* bond scission of adsorbed CH₂C(CH)CH₂ that gives CH₂C(C)CH₂* and H* on ruthenium (101̄5): non-spin-polarized r2SCAN+rVV10//rev-vdW-DF2 (remark: the same calculation in rev-vdW-DF2 missed its lab check; these minima needn't be the lowest) activation barrier of the forward step, referenced to the local minimum just before the saddle point 0.023 eV, reverse reaction barrier, E_b,rev, from the minimum reached by downhill relaxation from the TS to the product side 0.796 eV
* step in which adsorbed IrCl₃ and adsorbed B react to give adsorbed IrCl₂ and adsorbed BCl on Ir(111): non-spin-polarized r2SCAN+rVV10//rev-vdW-DF2 in VASP (remark: the same calculation in rev-vdW-DF2 missed its lab check; these minima needn't be the lowest) activation barrier of the forward step, referenced to the local minimum just before the saddle point 0.607 eV, reverse reaction barrier, E_b,rev, from the minimum reached by downhill relaxation from the TS to the product side 1.344 eV
* the reaction CH3O* → HCHO* + H* on Mo(111): non-spin-polarized r2SCAN+rVV10//rev-vdW-DF2 in VASP (remark: the same calculation in rev-vdW-DF2 missed its lab check; these minima needn't be the lowest) activation barrier of the forward step, referenced to the local minimum just before the saddle point 0.670 eV, reverse reaction barrier, E_b,rev, from the minimum reached by downhill relaxation from the TS to the product side 0.774 eV
* reaction cyclo[CCHCHCHCH]* → CHCHCHCHC* on IrAl(110): non-spin-polarized r2SCAN+rVV10//rev-vdW-DF2 in VASP (remark: the same calculation in rev-vdW-DF2 missed its lab check; these minima needn't be the lowest) activation barrier of the forward step, referenced to the local minimum just before the saddle point 0.764 eV, reverse reaction barrier, E_b,rev, from the minimum reached by downhill relaxation from the TS to the product side 0.134 eV
* reaction MoCl4* + Si* → MoCl3* + SiCl* on tetragonal MoSi2(112): non-spin-polarized r2SCAN+rVV10//rev-vdW-DF2 in VASP (remark: the same calculation in rev-vdW-DF2 missed its lab check; these minima needn't be the lowest) activation barrier of the forward step, referenced to the local minimum just before the saddle point 0.779 eV, reverse reaction barrier, E_b,rev, from the minimum reached by downhill relaxation from the TS to the product side 0.556 eV